First-principles data

At the HSE06 level, SrCdHf₂O₆ in Imm2 shows a computed band gap of 4.33 eV.
At the r2SCAN level, ZrNi4Cd in F-43m shows an average volume per atom of 13.3 Å3/atom.